PbSn₃Co₂ (space group Fmm2, #42) (P = 2 GPa) was studied in PET-OMat-S (machine-learned potential), where its minimum optical phonon frequency ω_min at the Γ point (imaginary modes negative) equals 91.15 cm^-1.